First-principles data

[PET-OMat-S (machine-learned potential)] SnSi3C2Ge2 (space group Cm), under biaxial strain of -1% in the (001) plane: volume = 16.5 Å³/atom